DFT results

formula; space group; functional; modulus of rigidity (G) [GPa]; elastic modulus [GPa]
rhombohedral Y2SiS; R-3m, No. 166; r²SCAN+rVV10; 46; 116
tetragonal NiZn2O4; P4122, No. 91; r2SCAN; 70; 188
orthorhombic CoScC2; Amm2, No. 38; r2SCAN; 103; 263
orthorhombic AuBaC8; Pmmm, No. 47; r²SCAN+rVV10; 74; 183
tetragonal Zn2CdMg3As4; P42mc, No. 105; r2SCAN; 26; 68
TiGa3; Pm-3m; r2SCAN; 26; 72
trigonal Ru3Ti2Hf; P-3m1, No. 164; r2SCAN; 110; 283
trigonal Ca2CN2F2; P-3m1, No. 164; r²SCAN+rVV10; 16; 44